Calculations on Si at the Σ3 (111)[1-10] symmetric tilt grain boundary in bcc W (interstitial, 5.75 solute atoms per nm²) with LAK + Landauer transport (remark: the same calculation in r2SCAN missed its lab check on pure metals' clean boundaries; the solute changed the boundary's structure; may not be converged) yield an additional specific resistance due to the solute of 0.59 fΩ m², a specific resistance of 2.27 fΩ m², a mean electron reflectivity of 62.5 % and a specific Landauer conductance (per unit area) of 0.2760 ×10¹⁵ S/m².

Calculations on the F-decorated Σ3(111)/[11̄0] coherent twin GB in fcc-Ir (replacing Ir, 1.3 solute atoms per nm²) with LAK + Landauer transport (remark: the same calculation in r2SCAN missed its lab check on pure metals' clean boundaries; may not be converged) yield an additional specific resistance due to the solute of 0.138 fΩ m², a specific resistance of 0.238 fΩ m², a mean electron reflectivity of 30.7 % and a specific Landauer conductance (per unit area) of 1.290 ×10¹⁵ S/m².

Calculations on O solute at the Al Σ5(310)[001] STGB (fcc) (interstitial, 0.99 solute atoms/nm²) with r2SCAN + Landauer transport (remark: this method missed its lab check on pure metals' clean boundaries; may not be converged) yield an additional specific resistance due to the solute of 0.063 fΩ m², a specific resistance of 0.409 fΩ m², a mean electron reflectivity of 37.0 % and a specific Landauer conductance (per unit area) of 0.9047 ×10¹⁵ S/m².